First-principles data

Compound & Case & Method & Remark & (1+/1-) level's depth below the conduction band minimum [eV] \\
\hline
F on O's site in amorphous InGaZnO4 & at an O site originally bonded to Ga at 1.82 Å, Zn at 2.01 Å, In at 2.11 Å & HSE06 (relaxed in HSE06) & a learned potential made the glass; not checked against measurements; one site in one model; the ion has left its site, so it's more like an interstitial near a neutral vacancy & -0.31 \\